r²SCAN run on ZnAl2GeAs4 (#121) finished: crystal density = 4.49 g cm⁻³, energy relative to the most stable decomposition products = 8 meV atom⁻¹, cohesive energy per atom = 3.42 eV/atom
r²SCAN run on Cs2Rb2KTlCd2Ga2Se8 (#4), temperature: 300 finished: largest principal value of the r2SCAN BTE lattice thermal conductivity tensor at 300 K = 0.32 W m⁻¹ K⁻¹, Tr(κL)/3 of the isotopically pure material at 300 K (BTE, r2SCAN functional) = 0.24 W m⁻¹ K⁻¹, four-phonon contribution to the total scattering rate of heat-carrying phonons at 300 K (BTE, r2SCAN) = 18.0 %, phonon mean-free-path at a normalised accumulated thermal conductivity of 0.5 at 300 K (Peierls–Boltzmann equation, r²SCAN) = 6.5 nm, aa component of the lattice thermal conductivity tensor at 300 K (BTE with r2SCAN force constants) = 0.18 W m⁻¹ K⁻¹, component of the lattice thermal conductivity tensor along b at 300 K (DFT-r2SCAN, BTE) = 0.32 W m⁻¹ K⁻¹
r2SCAN+D4 run on titanium selenide (TiSe5) (#63), (010)-oriented surface finished: surface formation energy = 0.12 J/m2
r²SCAN run on copper rhenium oxide (Cu2Re3O9) (#191) finished: net spin moment = 0.00 Bohr magnetons per atom
r²SCAN run on copper titanium niobium nitride (CuTi6NbN8) (#225) finished: crystal density = 5.94 g cm⁻³, energy relative to the most stable decomposition products = 158 meV atom⁻¹, cohesive energy per atom = 6.31 eV/atom, DOS at EF = 0.50 per eV per atom
r²SCAN run on Ti4In2CN (#164), spin-orbit: if heavy finished: minimum over directions of the phonon-limited resistivity ρ at 300 K (r2SCAN, with SOC correction if any) = 20.49 μΩ-cm, maximum-to-minimum directional resistivity ratio from r2SCAN with any spin-orbit coupling correction = 2.43, phonon contribution to the resistivity at 77 K from Ziman's formula with the r2SCAN functional and any spin-orbit coupling (SOC) correction = 2.14 μΩ-cm, temperature coefficient of the phonon-limited resistivity at 300 K (r2SCAN, with any spin-orbit correction) = 0.424 % per K, Drude relaxation time at 300 K (r2SCAN, with any spin-orbit correction) = 20.0 fs, plasma frequency (r2SCAN, with any SOC correction) = 3.10 eV
r²SCAN run on BeSiB2O6 (Fdd2) finished: V/N = 8.1 Å^3/atom
r²SCAN run on nickel vanadium oxide (NiVO3) (#161) finished: V/N = 9.6 Å^3/atom